{"compound": "cubic ZrVF6", "space_group": "Fm-3m", "method": "r2SCAN+U", "net spin moment [μB/atom]": 0.0}